Simulation summary

InAuCuPd (Pmmm), at 3 GPa by vdW-DF-C09 -> density of states within about 0.2 eV of the Fermi level 0.376 states/eV per atom, mean Fermi velocity 7.537 10⁵ m/s
La$_{2}$Mg (I4/mmm), at 6 GPa by HSE03 -> density of states within about 0.2 eV of the Fermi level 0.849 states/eV per atom, mean Fermi velocity 4.915 10⁵ m/s